Simulation summary

Calculations on Cs₂SnBrCl₃I₂ [Fmm2, orthorhombic] with HSE06 yield an average volume per atom of 39.3 Å^3/atom. With PET-OMat-S (machine-learned potential), we obtain for a neutral Pt monovacancy (site 2 of 5) in Pt₅Cu₄ [P1, triclinic] (36-atom supercell, Pt-rich conditions) a defect formation enthalpy ΔHf of 1.26 eV. Calculations on TiHfZrTaSe₈ [P2/m, monoclinic] with r2SCAN+D3(BJ)+SOC yield an average volume per atom of 23.6 Å^3/atom. Calculations on Sn replacing Ti (site 1 of 4) in Ti₄V₃C₃N₄ [R3m, rhombohedral] (25% Sn-doped) with BEEF-vdW yield a mean density of states in a window of roughly ±0.4 eV centred on EF of 0.487 states/eV per atom.